Simulation summary

an adatom of Cl on the Se face on free-standing monolayer WSSe (Janus 2H) / r2SCAN+rVV10 (remark: not checked against measurements) / binding energy of the free neutral atom to the sheet (positive if bound) 0.95 eV
Cr adsorbed on free-standing monolayer 1T-PtSe2 / HSE06 (remark: the same atoms are lower as another defect; not checked against measurements) / binding energy of the free neutral atom to the sheet (positive if bound) 1.42 eV